Crystal; Functional; Remark; Bond dissociation energy at 0 K [eV]
gas-phase dissociation BH(NHMe)2 → B(NHMe)2 + H; r²SCAN-D4//ωB97X-D3(BJ); not checked against measurements; 4.35
gas-phase dissociation WO2Me2 → WO2Me + CH3; r²SCAN-D4//ωB97X-D3(BJ); not checked against measurements; 3.41
the gas-phase dissociation WOCl4(NHMe2) → WOCl3(NHMe2) + Cl; ωB97M-V//ωB97X-D3(BJ); not checked against measurements; 2.18
reaction SOBr₂(g) → SOBr(g) + Br(g); CCSD(T)//ωB97X-D3(BJ); not checked against measurements; 1.57
reaction CuF(NH₂)(g) → Cu(NH₂)(g) + F(g); PBE0-D3(BJ)//ωB97X-D3(BJ); "not checked against measurements; the double hybrid and the other functionals disagree"; 4.28
cleavage of the TiCl₃–SiH₃O bond in gas-phase TiCl₃(OSiH₃); r²SCAN-D4//ωB97X-D3(BJ); not checked against measurements; 4.83
the gas-phase dissociation SnHF → SnF + H; CCSD(T)//ωB97X-D3(BJ); not checked against measurements; 2.56
the gas-phase dissociation YHCl2 → YCl2 + H; ωB97M-V//ωB97X-D3(BJ); not checked against measurements; 3.08
gas-phase dissociation Ti(MeCp)F3 → TiF3 + MeCp; B2GP-PLYP-D3(BJ)//ωB97X-D3(BJ); not checked against measurements; 3.31
cleavage of the FeCl(CO)₃–CO bond in gas-phase FeCl(CO)₄; r²SCAN-D4//ωB97X-D3(BJ); "not checked against measurements; a ground state's spin is unsure"; 1.29
gas-phase dissociation GaMe(iBu) → GaMe + iBu; CCSD(T)//ωB97X-D3(BJ); not checked against measurements; 1.28
gas-phase diatomic ZnS dissociating to Zn + S; B2GP-PLYP-D3(BJ)//ωB97X-D3(BJ); not checked against measurements; 1.35
the gas-phase dissociation SiEtCl3 → SiEtCl2 + Cl; CCSD(T)//ωB97X-D3(BJ); not checked against measurements; 4.80
gas-phase dissociation InMe(NCO) → In(NCO) + CH3; CCSD(T)//ωB97X-D3(BJ); not checked against measurements; 0.58
gas-phase dissociation MoMeF4 → MoMeF3 + F; CCSD(T)//ωB97X-D3(BJ); not checked against measurements; 4.11
gas-phase dissociation InMe2(SiMe3) → InMe(SiMe3) + CH3; B2GP-PLYP-D3(BJ)//ωB97X-D3(BJ); not checked against measurements; 2.58